DD-r2SCAN run on 4H-SiC [P63mc], Si-on-C antisite defect complexed with Ge incorporated on the Si sublattice, hk configuration, Si(h) and C(k) sites, total magnetic moment 1 μ_B for q = +1 and 0 μ_B for q = 0 (remark: the same atoms are lower as another defect; from an extrapolated curve; such barriers missed their lab check, and real ones can be far lower) finished: classical thermal barrier for hole capture from the 1D configuration-coordinate model, starting charge state 0 = 0.02 eV
DD-r2SCAN run on polar orthorhombic HfO2 [Pca21], C incorporated on the O sublattice, 3-fold Hf-coordinated O site, mean distance 2.10 Å, total magnetic moment 1 μB for q = +1 and 0 μB for q = 0, metastable configuration for q = +1 (remark: from an extrapolated curve; such barriers missed their lab check, and real ones can be far lower) finished: classical thermal barrier for hole capture from the 1D configuration-coordinate model, starting charge state 0 = 1.21 eV
DD-r2SCAN run on α-quartz SiO2 [P3221], F on O's site next to interstitial H, net spin 1 μB at charge +1 and 0 μB at charge 0 (remark: one charge is never the lowest (negative U); one vibration describes it poorly; from an extrapolated curve; such barriers missed their lab check, and real ones can be far lower) finished: classical thermal barrier for hole capture from the 1D configuration-coordinate model, starting charge state 0 = 0.06 eV
DD-r2SCAN run on c-In2O3, N incorporated on the O sublattice, total magnetic moment 1 μB for q = 0 and 0 μB for q = -1 (remark: the host also self-traps holes; such barriers missed their lab check, and real ones can be far lower) finished: classical thermal barrier for hole capture from the 1D configuration-coordinate model, starting charge state -1 = 1.05 eV, hole capture barrier from Marcus theory (initial charge state -1) = 0.46 eV
DFT-r2SCAN run on cubic Y2O3 [Ia-3], Ni incorporated on the Y sublattice, Y site with O coordination number 6 and average bond distance 2.28 Å, supercell moment 1 μB for charge 0, 2 μB for charge -1 (remark: the carrier changes its orbital on the way; the host also self-traps holes; from an extrapolated curve; such barriers missed their lab check, and real ones can be far lower) finished: classical thermal barrier for hole capture from the 1D configuration-coordinate model, starting charge state -1 = 0.00 eV
HISS run on BN [F-43m], Mg on B's site, net spin 2 μB at charge +1 and 1 μB at charge 0 (remark: the carrier changes its orbital on the way; from an extrapolated curve; such barriers missed their lab check, and real ones can be far lower) finished: classical thermal barrier for hole capture from the 1D configuration-coordinate model, starting charge state 0 = 0.07 eV, hole capture barrier from Marcus theory (initial charge state 0) = 0.07 eV
DFT-r2SCAN run on wurtzite GaN [P63mc], P on N's site next to interstitial F, net spin 1 μB at charge +2 and 0 μB at charge +1, in a metastable form at charge +1 (remark: it has rearranged away from the named sites; one charge is never the lowest (negative U); such barriers missed their lab check, and real ones can be far lower) finished: classical barrier to electron trapping by the defect in charge state +2, from configuration-coordinate curves = 0.38 eV, Marcus barrier for conduction-band electron capture by the +2 charge state = 0.13 eV, classical thermal barrier for hole capture from the 1D configuration-coordinate model, starting charge state +1 = 0.05 eV, hole capture barrier from Marcus theory (initial charge state +1) = 0.07 eV
DFT-r2SCAN run on anatase TiO2 [I41/amd], N incorporated on the O sublattice, total spin moment of 1 μB in the +6 charge state and 0 μB in the +5 charge state, with a metastable structure in the +5 charge state (remark: it has rearranged away from the named sites; one charge is never the lowest (negative U); an unsure charge correction; such barriers missed their lab check, and real ones can be far lower) finished: classical barrier to electron trapping by the defect in charge state +6, from configuration-coordinate curves = 0.00 eV
DD-r2SCAN run on AlN, As incorporated on the Al sublattice, total magnetic moment 0 μB for q = 0 and 1 μB for q = -1 (remark: one charge is never the lowest (negative U); the carrier changes its orbital on the way; from an extrapolated curve; such barriers missed their lab check, and real ones can be far lower) finished: classical barrier to electron trapping by the defect in charge state 0, from configuration-coordinate curves = 0.00 eV
HISS run on InP, Cr incorporated on the In sublattice, total magnetic moment 2 μB for q = +1 and 3 μB for q = 0 (remark: may be a broken-symmetry spin state; such barriers missed their lab check, and real ones can be far lower) finished: classical thermal barrier for hole capture from the 1D configuration-coordinate model, starting charge state 0 = 0.01 eV, hole capture barrier from Marcus theory (initial charge state 0) = 0.01 eV
HISS run on MgO, Pt incorporated on the Mg sublattice, total magnetic moment 1 μB for q = +1 and 2 μB for q = 0 (remark: a lower electronic state was found; the carrier changes its orbital on the way; such barriers missed their lab check, and real ones can be far lower) finished: classical barrier to electron trapping by the defect in charge state +1, from configuration-coordinate curves = 0.53 eV, Marcus barrier for conduction-band electron capture by the +1 charge state = 0.61 eV, hole capture barrier from Marcus theory (initial charge state 0) = 0.57 eV
HISS run on Si, interstitial Ni complexed with substitutional In, total spin moment of 1 μB in the 0 charge state and 0 μB in the -1 charge state, with a metastable structure in the 0 charge state (remark: the carrier changes its orbital on the way; one vibration describes it poorly; from an extrapolated curve; such barriers missed their lab check, and real ones can be far lower) finished: classical thermal barrier for hole capture from the 1D configuration-coordinate model, starting charge state -1 = 0.01 eV
HISS run on InGaZnO4 [P2/m], Ga vacancy defect complexed with Al incorporated on the Ga sublattice, cation-ordered structure, total magnetic moment 1 μB for q = -2 and 0 μB for q = -3, metastable configuration at q = -3 (remark: the carrier changes its orbital on the way; from an extrapolated curve; such barriers missed their lab check, and real ones can be far lower) finished: classical thermal barrier for hole capture from the 1D configuration-coordinate model, starting charge state -3 = 0.11 eV
DD-r2SCAN run on rhombohedral LaAlO3, Co incorporated on the Al sublattice, total spin moment of 2 μB in the 0 charge state and 3 μB in the -1 charge state, with a metastable structure in the 0 charge state (remark: a lower electronic state was found; such barriers missed their lab check, and real ones can be far lower) finished: classical barrier to electron trapping by the defect in charge state 0, from configuration-coordinate curves = 1.28 eV, Marcus barrier for conduction-band electron capture by the 0 charge state = 1.49 eV, hole capture barrier from Marcus theory (initial charge state -1) = 0.24 eV
HISS run on α-Al2O3 [R-3c], interstitial H complexed with Zn incorporated on the Al sublattice, total spin moment of 0 μB in the 0 charge state and 1 μB in the -1 charge state, with a metastable structure in the -1 charge state (remark: one charge is never the lowest (negative U); one vibration describes it poorly; from an extrapolated curve; such barriers missed their lab check, and real ones can be far lower) finished: classical barrier to electron trapping by the defect in charge state 0, from configuration-coordinate curves = 0.73 eV, Marcus barrier for conduction-band electron capture by the 0 charge state = 0.49 eV
DFT-r2SCAN run on rutile GeO2, Ge vacancy defect, total magnetic moment 1 μB for q = -3 and 0 μB for q = -4 (remark: such barriers missed their lab check, and real ones can be far lower) finished: classical barrier to electron trapping by the defect in charge state -3, from configuration-coordinate curves = 0.22 eV, Marcus barrier for conduction-band electron capture by the -3 charge state = 0.25 eV, hole capture barrier from Marcus theory (initial charge state -4) = 0.31 eV
DFT-HSE06 run on HfZrO4 [Pc], interstitial N, net spin 0 μB at charge +1 and 1 μB at charge 0 (remark: one vibration describes it poorly; from an extrapolated curve; such barriers missed their lab check, and real ones can be far lower) finished: classical barrier to electron trapping by the defect in charge state +1, from configuration-coordinate curves = 0.05 eV
DD-r2SCAN run on beta-Si3N4 [P63/m], Al on Si's site next to Si on N's site, on the N site with 3 Si neighbours at a mean 1.73 Å, net spin 1 μB at charge +3 and 0 μB at charge +2, in a metastable form at charge +2 (remark: one charge is never the lowest (negative U); such barriers missed their lab check, and real ones can be far lower) finished: classical thermal barrier for hole capture from the 1D configuration-coordinate model, starting charge state +2 = 0.00 eV, hole capture barrier from Marcus theory (initial charge state +2) = 0.00 eV
HISS run on GaAs, interstitial H complexed with an As vacancy defect, total spin moment of 0 μB in the +2 charge state and 1 μB in the +1 charge state, with a metastable structure in the +1 charge state (remark: one charge is never the lowest (negative U); such barriers missed their lab check, and real ones can be far lower) finished: classical thermal barrier for hole capture from the 1D configuration-coordinate model, starting charge state +1 = 0.09 eV, hole capture barrier from Marcus theory (initial charge state +1) = 0.12 eV
DD-r2SCAN run on monoclinic Ga2O3, interstitial H complexed with Li incorporated on the Ga sublattice, Ga site with O coordination number 4 and average bond distance 1.84 Å, supercell moment 1 μB for charge 0, 0 μB for charge -1 (remark: the host also self-traps holes; from an extrapolated curve; such barriers missed their lab check, and real ones can be far lower) finished: classical thermal barrier for hole capture from the 1D configuration-coordinate model, starting charge state -1 = 0.17 eV
DD-r2SCAN run on ZrSiO4 [I41/amd], vacancy of Zr, net spin 1 μB at charge -3 and 0 μB at charge -4 (remark: one charge is never the lowest (negative U); the carrier changes its orbital on the way; such barriers missed their lab check, and real ones can be far lower) finished: classical barrier to electron trapping by the defect in charge state -3, from configuration-coordinate curves = 2.06 eV, Marcus barrier for conduction-band electron capture by the -3 charge state = 2.17 eV, hole capture barrier from Marcus theory (initial charge state -4) = 0.21 eV
HISS run on HfSiO4 [I41/amd], Mn on Hf's site, net spin 3 μB at charge 0 and 4 μB at charge -1 (remark: from an extrapolated curve; such barriers missed their lab check, and real ones can be far lower) finished: classical thermal barrier for hole capture from the 1D configuration-coordinate model, starting charge state -1 = 0.01 eV
DFT-HSE06 run on diamond (C), substitutional Mg complexed with substitutional Ge, total magnetic moment 1 μB for q = -1 and 0 μB for q = -2 (remark: it has rearranged away from the named sites; the pair isn't bound at some charges; such barriers missed their lab check, and real ones can be far lower) finished: classical barrier to electron trapping by the defect in charge state -1, from configuration-coordinate curves = 0.00 eV, Marcus barrier for conduction-band electron capture by the -1 charge state = 0.00 eV
HISS run on antiferrodistortive SrTiO3, Re incorporated on the Ti sublattice, total magnetic moment 0 μB for q = +3 and 1 μB for q = +2 (remark: depends on the cell's size; may include a distortion of the host itself; from an extrapolated curve; such barriers missed their lab check, and real ones can be far lower) finished: classical barrier to electron trapping by the defect in charge state +3, from configuration-coordinate curves = 0.14 eV